Computed values

| Formula | Symmetry | Functional | Result |
|---|---|---|---|
| wurtzite InAs | P63mc | r²SCAN+rVV10 | ⟨V_Bader⟩(In) 23.4 Å3; ⟨V_Bader⟩(As) 32.9 Å3 |
| Cs7O2Br3 | #139 | r²SCAN+rVV10 | ⟨V_Bader⟩(Cs) 38.3 Å3; ⟨V_Bader⟩(O) 18.5 Å3; ⟨V_Bader⟩(Br) 48.4 Å3 |
| Nb4SnC2Se | #187 | DFT-r2SCAN | ⟨V_Bader⟩(Nb) 13.3 Å3; ⟨V_Bader⟩(Sn) 25.1 Å3; ⟨V_Bader⟩(C) 11.8 Å3; ⟨V_Bader⟩(Se) 21.1 Å3 |
| NbTe4I | #14 | r²SCAN+rVV10 | ⟨V_Bader⟩(Nb) 14.6 Å3; ⟨V_Bader⟩(Te) 35.2 Å3; ⟨V_Bader⟩(I) 45.2 Å3 |